Pb2OBrF (Cmme, No. 67) was studied in DFT (r2SCAN), where its mean atoms-in-molecules (AIM) basin volume for Pb equals 23.3 Å^3, its mean atoms-in-molecules (AIM) basin volume for O equals 14.0 Å^3, its mean atoms-in-molecules (AIM) basin volume for Br equals 35.5 Å^3 and its mean atoms-in-molecules (AIM) basin volume for F equals 14.3 Å^3.

Within DFT (r2SCAN), Sr2PtAu (P2_1/m, No. 11) is found to have a G-modulus of 23.9 GPa, a Young's modulus of 61.8 GPa, a Poisson's ratio of 0.30, a D_calc of 8.48 g cm⁻³, a bulk modulus of 50.1 GPa and a universal anisotropy index A^U of 0.29.

Within r2SCAN+rVV10, ordered Cs1.5K0.5TeO3 (P-3m1, No. 164) is found to have an occupation n_5p per Cs atom of 5.9, a mean energy of the filled cesium 5p states measured from the valence band edge of -6.57 eV, an occupation n_3p per K atom of 6.0, a mean energy of the filled potassium 3p states measured from the valence band edge of -11.27 eV, an occupation n_5s per Te atom of 1.2 and a mean energy of the filled tellurium 5s states measured from the valence band edge of -7.97 eV.

Within DFT (r2SCAN), La2Rh3ZnGe4 (P-4m2, No. 115) is found to have a width of the photon-energy range with hyperbolic dispersion of 0.00 eV and an average imaginary part of the interband relative permittivity (800–2500 nm) of 36.

Th4GeSe2S (P2/m) was studied in r2SCAN+rVV10, where its distance between the nearest thorium and sulfur atoms equals 2.87 Å, its distance between the nearest thorium and germanium atoms equals 2.93 Å and its distance between the nearest thorium and selenium atoms equals 2.99 Å.

Ba2CrH6 (Fm-3m, No. 225) was studied in DFT (r2SCAN), where its Im ε_inter at ħω = 3 eV equals 0.81 and its Im ε_inter at ħω = 5 eV equals 5.5.

ordered Zr0.5Ti0.5Co (P4/mmm, No. 123) was studied in DFT (r2SCAN), where its V/N equals 14.9 A^3/atom.

K3LiPtO4 (C2/c, No. 15) was studied in DFT (r2SCAN), where its DOS effective mass md* of the conduction band equals 20 m0, its effective density of states for electrons at room temperature equals 2.3e+21 per cm³, its CB1–CB2 separation within the CBM spin channel equals 0.09 eV, its effective mass of holes equals 21 m0, its hole density-of-states effective mass equals 17 m0 and its effective DOS Nv (T = 300 K) equals 1.8e+21 per cm³.